β-silicon nitride, O_i–O_N pair, charge -3, on the N site with 3 Si at 1.73 to 1.74 Å | r²SCAN (remark: such values missed their lab check; the frozen core may make Si's shifts 10 to 20% too large) | initial-state shift in Si 2p core-electron binding energy (ΔCEBE) from its perfect-crystal value, for a single atom 1.3 Å from the defect center -2.14 eV | initial-state shift in Si 2p core-electron binding energy (ΔCEBE) from its perfect-crystal value, for a single atom 1.4 Å from the defect center -1.80 eV | initial-state shift in Si 2p core-electron binding energy (ΔCEBE) from its perfect-crystal value, for a single atom 2.2 Å from the defect center -2.72 eV | initial-state shift in Si 2p core-electron binding energy (ΔCEBE) from its perfect-crystal value, for a single atom 2.9 Å from the defect center -1.38 eV | initial-state shift in Si 2p core-electron binding energy (ΔCEBE) from its perfect-crystal value, for a single atom 3.7 Å from the defect center -1.54 eV
diamond cubic silicon (Fd-3m), Ir_Si, charge -1 | r²SCAN (remark: such values missed their lab check; one k-point can split like atoms by about 0.3 eV; the frozen core may make Si's shifts 10 to 20% too large) | silicon 2p initial-state core-level shift (CLS) in binding energy with respect to the pristine crystal, for the one atom with the lower value among 2 inequivalent types 2.3 Å from the center of the defect -0.98 eV | initial-state ΔE_B(Si 2p) w.r.t. perfect crystal (avg. of 3 atoms at r = 2.3 Å from defect center, higher-valued of 2 site types at this r) -0.29 eV | Si 2p ΔBE (initial state, defective minus perfect crystal, 3-atom average at 3.7 Å from the defect center) -0.37 eV | Si 2p ΔBE (initial state, defective minus perfect crystal, 6-atom average at 3.8 Å from the defect center) -0.25 eV | Si 2p ΔBE (initial state, defective minus perfect crystal, 3-atom average at 4.1 Å from the defect center) -0.46 eV
hafnon (hafnium silicate), H_i, charge -1 | r²SCAN (remark: such values missed their lab check; the frozen core may make Si's shifts 10 to 20% too large) | Si 2p ΔBE (initial state, defective minus perfect crystal, 2-atom average at 1.6 Å from the defect center) -0.39 eV
disilicon dinitride oxide (Cmc21), V_Si, charge -4 | r²SCAN (remark: such values missed their lab check; the frozen core may make Si's shifts 10 to 20% too large) | initial-state shift in Si 2p core-electron binding energy (ΔCEBE) from its perfect-crystal value, for a single atom 4.0 Å from the defect center -3.11 eV | initial-state shift in Si 2p core-electron binding energy (ΔCEBE) from its perfect-crystal value, for a single atom 4.2 Å from the defect center -3.00 eV | initial-state shift in Si 2p core-electron binding energy (ΔCEBE) from its perfect-crystal value, for a single atom 4.5 Å from the defect center -3.17 eV
4H-silicon carbide, H_i, 4H polytype, charge -1 | r²SCAN (remark: such values missed their lab check; the frozen core may make Si's shifts 10 to 20% too large) | Si 2p ΔBE (initial state, defective minus perfect crystal, 4-atom average at 1.8 Å from the defect center) -0.43 eV | Si 2p ΔBE (initial state, defective minus perfect crystal, 5-atom average at 3.6 Å from the defect center) -0.39 eV
zinc-blende SiGe (F-43m), P_Si–P_Ge pair, an ordered alloy, charge 0 | r²SCAN (remark: such values missed their lab check; one k-point can split like atoms by about 0.3 eV; the frozen core may make Si's shifts 10 to 20% too large) | Si 2p ΔBE (initial state, defective minus perfect crystal, 3-atom average at 3.0 Å from the defect center) 0.27 eV | Si 2p ΔBE (initial state, defective minus perfect crystal, 3-atom average at 5.1 Å from the defect center) -0.06 eV
alpha-quartz SiO2 (P3221), interstitial Pt, charge +2 | r²SCAN (remark: such values missed their lab check; the frozen core may make Si's shifts 10 to 20% too large) | silicon 2p initial-state core-level shift (CLS) in binding energy with respect to the pristine crystal, for the one atom with the lower value among 2 inequivalent types 2.7 Å from the center of the defect 2.68 eV | initial-state Si 2p core-level shift (CLS, binding-energy scale) from pristine bulk for one atom in the shell 2.7 Å from the defect center, higher in value of the shell's 2 site classes 2.84 eV | silicon 2p initial-state core-level shift (CLS) in binding energy with respect to the pristine crystal, for the one atom with the lower value among 2 inequivalent types 3.0 Å from the center of the defect 1.99 eV | initial-state Si 2p core-level shift (CLS, binding-energy scale) from pristine bulk for one atom in the shell 3.0 Å from the defect center, higher in value of the shell's 2 site classes 2.15 eV | initial-state shift in Si 2p core-electron binding energy (ΔCEBE) from its perfect-crystal value, for a single atom 3.3 Å from the defect center 2.10 eV | initial-state shift in Si 2p core-electron binding energy (ΔCEBE) from its perfect-crystal value, for a single atom 3.4 Å from the defect center 1.62 eV
zircon (ZrSiO4), Al_Si, charge -1 | r²SCAN (remark: such values missed their lab check; the frozen core may make Si's shifts 10 to 20% too large) | initial-state shift in Si 2p core-electron binding energy (ΔCEBE) from its perfect-crystal value, for a single atom 3.6 Å from the defect center -0.24 eV